The germanium–nitrogen complex (Ge_Al–N_O) in alpha-Al2O3 in #167 (charge +1, spin 1/2, about C1 symmetry, nucleus: Al with 5 O at 1.82 to 2.01 Å and 1 N at 2.10 Å, 2.1 Å from the atom with the most spin) was studied in PBEsol on HSE06 geometries, where its ²⁷Al CQ equals 3.21 MHz and its local spin population from Voronoi analysis equals 0.013 electrons.

Be on Al's site next to Ti on Al's site in wurtzite AlN in P63mc (charge +1, spin 1/2, about Cs symmetry, nucleus: Al with 4 N at 1.87 to 1.90 Å, 1.89 Å from the atom with the most spin, mean of 2 alike) was studied in DD-PBE0 on HSE06 geometries, where its ²⁷Al CQ equals 4.87 MHz and its local spin population from Voronoi analysis equals -0.002 electrons.